r2SCAN run on Ta_Zn-doped Zn2SnO4 (P4122) at 12.5% site fraction, 3.1×10²¹ Ta/cm³, periodic array of neutral dopants, site beside 6 O, at the undoped r2SCAN lattice, site symmetry 1 (remark: not checked against measurements) finished: mean nearest-neighbor distance of Ta = 2.107 Å, shortest nearest-neighbor distance of Ta = 1.898 Å, longest nearest-neighbor distance of Ta = 2.337 Å, displacement of Ta from the lattice site = 0.22 Å, magnetic moment per dopant = 0.87 μB, mean nearest-neighbor distance of the replaced atom in the undoped host = 2.123 Å